{"formula": "a-Si3N4 with an areal density of 4.3 per nm² for NH2 and 4.3 per nm² for NH", "case": "reaction [C2H3O2]* + RuCp2 → C5H5* + [C2H3O2]Ru(C5H5) (RuCp2 = bis(cyclopentadienyl)ruthenium) at a full inhibitor layer of acetic acid (bound by AcOH + NH2* → C2H3O2* + NH3; 4.3 per nm²), less one molecule per cell,, 1.16 nm² slab cell, gas phase at 10 Pa", "xc": "transition-state theory on ωB97M-V//r²SCAN+rVV10", "remark": "not checked against measurements; from a constrained structure, not a true saddle; its edge-sharing tetrahedra may be unusually reactive; one patch of a glass that a learned potential made; the final products' energy is unknown; the slab has a lower form; with estimated vibrations", "log10 of the site-normalized net reaction rate in s⁻¹ at 150 °C, with competing channels neglected": -49.4, "log10 of the site-normalized net reaction rate in s⁻¹ at 250 °C, with competing channels neglected": -40.1, "log10 of the site-normalized net reaction rate in s⁻¹ at 350 °C, with competing channels neglected": -33.7}
{"formula": "clean Ru(0001) surface", "case": "reaction C6H6 → C6H5* + H* (by C-H scission), 1.01 nm² slab cell, gas phase at 10 Pa", "xc": "transition-state theory on optB88-vdW//r²SCAN+rVV10", "remark": "r2SCAN+rVV10 missed its lab check on sticking probabilities; assumes that the H is carried off", "log10 of the site-normalized net reaction rate in s⁻¹ at 150 °C, with competing channels neglected": 3.6, "log10 of the site-normalized net reaction rate in s⁻¹ at 250 °C, with competing channels neglected": 4.4, "log10 of the site-normalized net reaction rate in s⁻¹ at 350 °C, with competing channels neglected": 4.4, "log10 of the site-normalized net reaction rate in s⁻¹ at 450 °C, with competing channels neglected": 4.3}
{"formula": "amorphous SiO2 with 4.1 OH/nm²", "case": "reaction [C6H4N3]* + MoCl5 → Cl* + [C6H4N3]MoCl4 at a full inhibitor layer of benzotriazole (bound by benzotriazole + OH* → C6H4N3* + H2O; 2.1 per nm²), less one molecule per cell,, 1.45 nm² slab cell, gas phase at 10 Pa", "xc": "transition-state theory on optB88-vdW//r²SCAN+rVV10", "remark": "not checked against measurements; from a constrained structure, not a true saddle; one patch of a glass that a learned potential made; the reference layer relaxed to a lower form; the slab has a lower form; with estimated vibrations", "log10 of the site-normalized net reaction rate in s⁻¹ at 250 °C, with competing channels neglected": -7.8, "log10 of the site-normalized net reaction rate in s⁻¹ at 400 °C, with competing channels neglected": -6.3, "log10 of the site-normalized net reaction rate in s⁻¹ at 550 °C, with competing channels neglected": -5.3}
{"formula": "amorphous HfO2 with 6.7 OH per nm²", "case": "reaction O-H* + HfCl4 → O-HfCl3* + HCl at a full inhibitor layer of acetic acid (bound by AcOH + OH* → C2H3O2* + H2O; 6.7 per nm²), less one molecule per cell,, 1.19 nm² cell, gas at 10 Pa", "xc": "transition-state theory on rev-vdW-DF2//r²SCAN+rVV10", "remark": "not checked against measurements; from a constrained structure, not a true saddle; one patch of a glass that a learned potential made; with estimated vibrations", "log10 of the site-normalized net reaction rate in s⁻¹ at 150 °C, with competing channels neglected": -7.2, "log10 of the site-normalized net reaction rate in s⁻¹ at 250 °C, with competing channels neglected": -4.3, "log10 of the site-normalized net reaction rate in s⁻¹ at 350 °C, with competing channels neglected": -3.7}
{"formula": "TiN(111) capped with a complete NH layer in place of the next N layer", "case": "reaction N-H* + Hf(NMe2)4 → N-Hf(NMe2)3* + HNMe2 (Hf(NMe2)4 = tetrakis(dimethylamido)hafnium), 0.93 nm² slab cell, gas phase at 10 Pa", "xc": "transition-state theory on rev-vdW-DF2//r²SCAN+rVV10", "remark": "this method missed its lab check on sticking probabilities; crowded by its periodic images; includes a surface proton's move", "log10 of the site-normalized net reaction rate in s⁻¹ at 150 °C, with competing channels neglected": -6.2, "log10 of the site-normalized net reaction rate in s⁻¹ at 250 °C, with competing channels neglected": -6.0, "log10 of the site-normalized net reaction rate in s⁻¹ at 350 °C, with competing channels neglected": -5.8, "log10 of the site-normalized net reaction rate in s⁻¹ at 450 °C, with competing channels neglected": -5.6}
{"formula": "hydroxylated m-ZrO2(-111) slab carrying 4.5 bridging OH per nm²", "case": "reaction Ru(dmbd)(CO)3 → RuC9H10O3* (in which its C bonds to the surface's O; Ru(dmbd)(CO)3 = tricarbonyl(2,3-dimethylbutadiene)ruthenium), 1.33 nm² slab cell, gas phase at 10 Pa", "xc": "transition-state theory on HSE06-D3(BJ)//r²SCAN+rVV10", "remark": "r2SCAN+rVV10 missed its lab check on sticking probabilities; the product can fall back, so it assumes a further step that takes 1 s; with estimated vibrations", "log10 of the site-normalized net reaction rate in s⁻¹ at 150 °C, with competing channels neglected": -4.0, "log10 of the site-normalized net reaction rate in s⁻¹ at 250 °C, with competing channels neglected": -6.2, "log10 of the site-normalized net reaction rate in s⁻¹ at 350 °C, with competing channels neglected": -7.9, "log10 of the site-normalized net reaction rate in s⁻¹ at 450 °C, with competing channels neglected": -9.0}
{"formula": "w-CoO(0001) with a bridging OH density of 5.7 × 10¹⁴ cm⁻² (Co native oxide model)", "case": "reaction [C6H5N]H* + MoCl5 → [C6H5N]MoCl4* + HCl at a full inhibitor layer of aniline (bound by aniline + OH* → C6H6N* + H2O; 3.6 per nm²), 1.40 nm² slab cell, gas phase at 10 Pa", "xc": "transition-state theory on rev-vdW-DF2//r²SCAN+rVV10", "remark": "not checked against measurements; from a constrained structure, not a true saddle; its electronic state is in doubt; the adsorbed precursor is ionized, so this holds only at about one per cell; the separated products may be too high; this method nearly closes the oxide's gap; with estimated vibrations", "log10 of the site-normalized net reaction rate in s⁻¹ at 250 °C, with competing channels neglected": 3.6, "log10 of the site-normalized net reaction rate in s⁻¹ at 400 °C, with competing channels neglected": 3.9, "log10 of the site-normalized net reaction rate in s⁻¹ at 550 °C, with competing channels neglected": 3.5}
{"formula": "clean W(110) surface", "case": "reaction Hf(NEtMe)4 → Hf(NEtMe)3* + NEtMe* (Hf(NEtMe)4 = tetrakis(ethylmethylamido)hafnium), 1.13 nm² slab cell, gas phase at 10 Pa", "xc": "transition-state theory on rev-vdW-DF2//r²SCAN+rVV10", "remark": "this method missed its lab check on sticking probabilities; crowded by its periodic images; the product can fall back, so it assumes a further step that takes 1 s; with estimated vibrations", "log10 of the site-normalized net reaction rate in s⁻¹ at 150 °C, with competing channels neglected": 2.3, "log10 of the site-normalized net reaction rate in s⁻¹ at 250 °C, with competing channels neglected": 1.8, "log10 of the site-normalized net reaction rate in s⁻¹ at 350 °C, with competing channels neglected": 1.5, "log10 of the site-normalized net reaction rate in s⁻¹ at 450 °C, with competing channels neglected": 1.2}
{"formula": "amorphous Al2O3 with 7.2 OH per nm²", "case": "reaction O-H* + MoCl5 → O-MoCl4* + HCl at a full inhibitor layer of pivalic acid (bound by tBuCOOH + OH* → C5H9O2* + H2O; 3.6 per nm²), less one molecule per cell,, 1.11 nm² cell, gas at 10 Pa", "xc": "transition-state theory on optB88-vdW//r²SCAN+rVV10", "remark": "not checked against measurements; from a constrained structure, not a true saddle; one patch of a glass that a learned potential made; the slab has a lower form; the true top may be higher; with estimated vibrations", "log10 of the site-normalized net reaction rate in s⁻¹ at 250 °C, with competing channels neglected": -4.1, "log10 of the site-normalized net reaction rate in s⁻¹ at 400 °C, with competing channels neglected": -3.8, "log10 of the site-normalized net reaction rate in s⁻¹ at 550 °C, with competing channels neglected": -3.5}
{"formula": "clean Cu(111) surface", "case": "reaction HfI4 → HfI3* + I* at a full inhibitor layer of acetic acid (bound by AcOH → C2H3O2* + ½ H2; 6.7 per nm²), 1.48 nm² slab cell, gas phase at 10 Pa", "xc": "transition-state theory on optB88-vdW//r²SCAN+rVV10", "remark": "not checked against measurements; a higher saddle may lie on the way; from a constrained structure, not a true saddle; the inhibitors move aside, over an unknown barrier; the top may be a constrained point on the way into the layer; with estimated vibrations", "log10 of the site-normalized net reaction rate in s⁻¹ at 150 °C, with competing channels neglected": -5.4, "log10 of the site-normalized net reaction rate in s⁻¹ at 250 °C, with competing channels neglected": -4.8, "log10 of the site-normalized net reaction rate in s⁻¹ at 350 °C, with competing channels neglected": -4.3}
{"formula": "amorphous Ta2O5 with 4.7 OH per nm²", "case": "reaction [C6H5N]H* + Ru(EtCp)2 → [C6H5N]Ru(EtCp)* + EtCpH (Ru(EtCp)2 = bis(ethylcyclopentadienyl)ruthenium) at a full inhibitor layer of aniline (bound by aniline + OH* → C6H6N* + H2O; 3.9 per nm²), less one molecule per cell,, 1.27 nm² cell, gas at 10 Pa", "xc": "transition-state theory on HSE06-D3(BJ)//r²SCAN+rVV10", "remark": "not checked against measurements; crowded by its periodic images; one patch of a glass that a learned potential made; the slab has a lower form; with estimated vibrations", "log10 of the site-normalized net reaction rate in s⁻¹ at 150 °C, with competing channels neglected": -28.9, "log10 of the site-normalized net reaction rate in s⁻¹ at 250 °C, with competing channels neglected": -23.8, "log10 of the site-normalized net reaction rate in s⁻¹ at 350 °C, with competing channels neglected": -20.4}
{"formula": "bare Pt(111)", "case": "reaction [C4H9S]* + MoO2Cl2 → Cl* + [C4H9S]MoO2Cl at a full inhibitor layer of butanethiol (bound by BuSH → C4H9S* + ½ H2; 5.4 per nm²), less one molecule per cell,, 1.67 nm² cell, gas at 10 Pa", "xc": "transition-state theory on r²SCAN+rVV10", "remark": "not checked against measurements; from a constrained structure, not a true saddle; the adsorbed precursor is ionized, so this holds only at about one per cell; the products lie above the transition state; the separated products may be too high; the top may be a constrained point on the way into the layer; with estimated vibrations", "log10 of the site-normalized net reaction rate in s⁻¹ at 250 °C, with competing channels neglected": -6.9, "log10 of the site-normalized net reaction rate in s⁻¹ at 400 °C, with competing channels neglected": -4.1, "log10 of the site-normalized net reaction rate in s⁻¹ at 550 °C, with competing channels neglected": -2.4}
{"formula": "bare C54-phase TiSi2(001)", "case": "reaction C5H13O2Si* → C3H7* + C2H6O2Si* at a full inhibitor layer of trimethoxy(propyl)silane (bound by Si(nPr)(OMe)3 → SiC5H13O2* + CH3O*; 1.3 per nm²), 1.57 nm² periodic slab model", "xc": "transition-state theory on rev-vdW-DF2//r²SCAN+rVV10", "remark": "r2SCAN+rVV10 missed its lab check on layers' densities and losses; other bonds change too; the product can fall back, so it assumes a further step that takes 1 s; the products may lie far above their lowest places; the slab has a lower form", "log10 of the site-normalized net reaction rate in s⁻¹ at 150 °C, with competing channels neglected": -11.6, "log10 of the site-normalized net reaction rate in s⁻¹ at 250 °C, with competing channels neglected": -9.4, "log10 of the site-normalized net reaction rate in s⁻¹ at 350 °C, with competing channels neglected": -7.9, "log10 of the site-normalized net reaction rate in s⁻¹ at 450 °C, with competing channels neglected": -6.8}
{"formula": "amorphous Si2N2O surface model with NH2, OH and NH groups at respective areal densities of 1.7, 3.4 and 3.4 nm⁻²", "case": "reaction N-H* + AsH3 → N-AsH2* + H2, 1.18 nm² slab cell, gas phase at 10 Pa", "xc": "transition-state theory on r²SCAN+rVV10", "remark": "this method missed its lab check on sticking probabilities; its edge-sharing tetrahedra may be unusually reactive; one patch of a glass that a learned potential made; the slab has a lower form; with estimated vibrations", "log10 of the site-normalized net reaction rate in s⁻¹ at 150 °C, with competing channels neglected": -23.0, "log10 of the site-normalized net reaction rate in s⁻¹ at 250 °C, with competing channels neglected": -18.5, "log10 of the site-normalized net reaction rate in s⁻¹ at 350 °C, with competing channels neglected": -15.3, "log10 of the site-normalized net reaction rate in s⁻¹ at 450 °C, with competing channels neglected": -13.1}